* Σ5 (310)[001] symmetric tilt grain boundary in diamond-cubic C: HSE (remark: from thin grains and few k-points, so it can be tenths of an eV off) calculated band gap 5.27 eV, highest occupied level relative to the bulk valence band maximum -0.39 eV, lowest empty level relative to the bulk conduction band minimum -0.47 eV
* Σ11 (441)/(-2-25)[1-10] asymmetric tilt grain boundary in diamond-cubic Si: GGA-PBEsol (remark: from thin grains and few k-points, so it can be tenths of an eV off) calculated band gap 0.49 eV
* Σ11 (113)[1-10] symmetric tilt grain boundary in rock-salt MgO: r²SCAN (remark: from thin grains and few k-points, so it can be tenths of an eV off; the two grains' band edges are offset, which narrows the gap) calculated band gap 3.04 eV
* aluminium nitride (AlN) [P63mc, #186], decohesion between adjacent (11-20) planes, wurtzite phase, interplanar distance 1.55 Å at the cut, each surface terminated by Al and N: r²SCAN (remark: on a k-mesh that may miss the band edges) calculated band gap (at a rigid opening of 1.05 Å) 3.55 eV, calculated band gap (at a rigid opening of 1.4 Å) 3.02 eV, calculated band gap (at a rigid opening of 1.9 Å) 2.58 eV, calculated band gap (at a rigid opening of 2.6 Å) 2.36 eV, calculated band gap (at a rigid opening of 3.6 Å) 2.36 eV
* germanium (Ge) [Fd-3m, #227], tensile loading in the [110] direction, uniaxial stress state: r²SCAN (remark: on a k-mesh that may miss the band edges) calculated band gap (at 27.5% tensile strain) 0.00 eV, calculated band gap (at 30% tensile strain) 0.00 eV